[DFT (PBEsol)] Mg2RhAg in Fm-3m, (111) surface: workfunction = 3.88 eV
[DFT (PBEsol)] ReW in P4/nmm, (212)-oriented surface: workfunction = 4.63 eV
[r2SCAN meta-GGA] Ti₄CO₂ in Cmmm, (201)-oriented surface: workfunction = 3.02 eV
[DFT (PBEsol)] RhZrY in Pnma, (010)-oriented surface: workfunction = 3.54 eV
[r2SCAN meta-GGA] hexagonal NiSe in P63/mmc, (20-23) surface: workfunction = 5.06 eV
[DFT (PBEsol)] BeNi₂Li in Fm-3m, (210)-oriented surface, nonmagnetic calculation: workfunction = 3.55 eV
[DFT-LDA] Ba₃P in C2/m, (111)-oriented surface: workfunction = 2.42 eV
[DFT (PBEsol)] Os4AlSi3 in P4/mmm, (104) surface: workfunction = 5.14 eV
[r2SCAN meta-GGA] Bi₂Mg₂Th in P-3m1, (01-11)-oriented surface: workfunction = 3.52 eV
[r2SCAN meta-GGA] Ta3N in R-3c, (0001) surface: workfunction = 4.80 eV
[r2SCAN meta-GGA] IrBa₃N₃ in P6₃/m, (10-10)-oriented surface: workfunction = 2.19 eV
[r2SCAN meta-GGA] Sn₂Sr₆N in Fm-3m, (211)-oriented surface: workfunction = 2.81 eV
[r2SCAN+rVV10] Ta₄As₃ in C2/m, (101)-oriented surface: workfunction = 4.18 eV
[r2SCAN+rVV10] skutterudite Ge₃Ir₂Se₃, (10-11)-oriented surface: workfunction = 4.80 eV
[DFT (PBEsol)] ThTbSe₂ in R-3m, (10-17)-oriented surface: workfunction = 3.17 eV
[r2SCAN meta-GGA] PtCo₂ in Cmcm, (311)-oriented surface: workfunction = 4.88 eV